{"formula": "C3H5CdNO2S", "sg": "P212121", "xc": "r2SCAN and r2SCAN+rVV10", "maximum polar-mode LO frequency ω_LO [cm^-1]": 3510}
{"formula": "spinel Dy2CdS4", "case": "at 300 kelvin", "xc": "r2SCAN+rVV10", "κ_lat [W m⁻¹ K⁻¹]": 5.5, "phonon thermal conductivity of the isotopically pure crystal [W m⁻¹ K⁻¹]": 5.6, "lattice contribution to the thermal conductivity with 100 nm grains [W m⁻¹ K⁻¹]": 2.5, "phonon thermal diffusivity D_ph [mm²/s]": 3.6, "constant-volume heat capacity [MJ/(m³ K)]": 1.54, "heat-capacity-weighted mean anharmonic linewidth relative to frequency (%)": 1.8}
{"formula": "B6C", "sg": "R-3m", "case": "positive charge carriers (holes)", "xc": "r2SCAN with spin–orbit coupling", "remark": "The undoped crystal's own electrons and holes change the coefficient by 10 μV/K or more up to 10²¹ per cm³ at 300 K, up to 10²¹ at 600 K and up to 10²¹ at 900 K, and the second set's often at heavier doping and lower temperature too. Those values hang on the overlap, and on giving electrons and holes the same relaxation time. r2SCAN can close a real gap", "S (900 K, doping 1e+18 cm⁻³) [μV/K]": 36, "S (900 K, doping 1e+19 cm⁻³) [μV/K]": 37, "S (900 K, doping 1e+20 cm⁻³) [μV/K]": 42, "S (900 K, doping 1e+21 cm⁻³) [μV/K]": 70}
{"formula": "γ-potassium nitrate", "xc": "r2SCAN meta-GGA", "maximum polar-mode LO frequency ω_LO [cm^-1]": 1465}